Computed values

formula  symmetry  system  functional  remark  result
Nb2Cu  P6_3/mmc, #194  at 20 GPa  HSE06 hybrid DFT  -  DOS near E_F (about ±0.2 eV) 0.562 states/eV per atom
Pb3SeTe2  Cmmm, #65  at 4 GPa  TASK  -  DOS near E_F (about ±0.2 eV) 0.340 states/eV per atom
HfTiGe  P4/nmm, #129  +1% equibiaxial strain in (110)  r2SCAN meta-GGA  -  DOS near E_F (about ±0.2 eV) 0.762 states/eV per atom; energy relative to the unstrained structure 3.259 meV/atom; half-trace of the in-plane stress tensor (compression negative) 3.062 GPa
EuZnIn  Imm2  +0.8% biaxial strain in the (001) plane  r2SCAN meta-GGA  -  DOS near E_F (about ±0.2 eV) 1.018 states/eV per atom; spin polarization ratio near the Fermi energy 71.39 %; maximum local spin moment 6.960 Bohr magnetons; energy relative to the unstrained structure 0.845 meV/atom; half-trace of the in-plane stress tensor (compression negative) 0.679 GPa
Hf4Fe3Pt  P4/mmm, #123  -  HSE06 hybrid DFT  -  DOS near E_F (about ±0.2 eV) 0.260 states/eV per atom
Sr2FeTaO6  P4/mmm, #123  -  DFT-LDA  -  DOS near E_F (about ±0.2 eV) 0.267 states/eV per atom; spin polarization ratio near the Fermi energy -44.99 %; maximum local spin moment 3.130 Bohr magnetons
Ti3W2  R-3m  -  SOGGA11  -  DOS near E_F (about ±0.2 eV) 1.183 states/eV per atom
NiBiNO  P4/nmm  at 12 GPa  HSEsol  -  DOS near E_F (about ±0.2 eV) 0.126 states/eV per atom
Au2AgSn  P4/mmm  -  DFT (PBEsol)  -  DOS near E_F (about ±0.2 eV) 0.276 states/eV per atom; average electron speed at the Fermi level 10.12 10⁵ m/s; Hill-averaged shear modulus G_H 23.89 GPa; modulus of elasticity (Hill average) 67.05 GPa; elastic constant C11 123.3 GPa; elastic constant C12 110.9 GPa
Ba3Pb2Ge2  Immm, #71  -  r2SCAN meta-GGA  -  DOS near E_F (about ±0.2 eV) 0.570 states/eV per atom
Ni3AgCu2Sn2  R3m, #160  -  vdW-DF3-opt2  -  DOS near E_F (about ±0.2 eV) 0.470 states/eV per atom
Pd3Al  Fm-3m, #225  -  HSE06 hybrid DFT  -  DOS near E_F (about ±0.2 eV) 0.273 states/eV per atom; average electron speed at the Fermi level 8.592 10⁵ m/s
Ba2OsP2  I4/mmm, #139  -  rSCAN  doubtful: differences from other cells or methods may come from unequal k-meshes, smearings or other settings  DOS near E_F (about ±0.2 eV) 0.512 states/eV per atom
Nb8Cr  I4/mmm, #139  -  DFT-LDA  -  DOS near E_F (about ±0.2 eV) 1.323 states/eV per atom
ScPd5Sb  P4/mmm, #123  -  DFT (PBEsol)  -  DOS near E_F (about ±0.2 eV) 0.212 states/eV per atom
Cr2Co3Sn2  R3m, #160  -  BEEF-vdW  -  DOS near E_F (about ±0.2 eV) 1.040 states/eV per atom; spin polarization ratio near the Fermi energy 87.87 %; maximum local spin moment 2.518 Bohr magnetons